Calculated properties

Sr₃Ga₂Ge₂ (#71) / r2SCAN / strontium 4d density of states at the Fermi energy per eV per strontium atom 0.33 / gallium 4s density of states at the Fermi energy per eV per gallium atom 0.039 / gallium 4p density of states at the Fermi energy per eV per gallium atom 0.19 / germanium 4s density of states at the Fermi energy per eV per germanium atom 0.002 / germanium 4p density of states at the Fermi energy per eV per germanium atom 0.14
NiPdSe₃ (#11) / r2SCAN / nickel 3d density of states at the Fermi energy per eV per nickel atom 0.64 / palladium 4d density of states at the Fermi energy per eV per palladium atom 0.23 / selenium 4p density of states at the Fermi energy per eV per selenium atom 0.36
CaLa₈Co₂ (#12) / r2SCAN / calcium 3d density of states at the Fermi energy per eV per calcium atom 0.50 / lanthanum 5d density of states at the Fermi energy per eV per lanthanum atom 0.86 / lanthanum 4f density of states at the Fermi energy per eV per lanthanum atom 0.085 / cobalt 3d density of states at the Fermi energy per eV per cobalt atom 0.44
Nb₂Ni₂Au (#127) / r2SCAN / niobium 4d density of states at the Fermi energy per eV per niobium atom 1.11 / nickel 3d density of states at the Fermi energy per eV per nickel atom 0.44 / gold 5d density of states at the Fermi energy per eV per gold atom 0.20